Computed values

DFT-r2SCAN predicts that vacancy-compensated Ga-doped ZrO2 in the antipolar Pbca structure, 12.5% Ga on cation sites, 3.12% V_O on O sites (clamped to the polar phase's (111) plane at +2% biaxial strain, in its own lowest orientation, one quasi-random Zr28Ga4O62 cell) (remark: not checked against measurements) has a calculated band gap (counting any defect levels) of 4.16 eV.